monoclinic Al₂InB₃As₆ (Cm, monoclinic) by r2SCAN meta-GGA → avg. distance from As to its 3 NNs 2.256 Å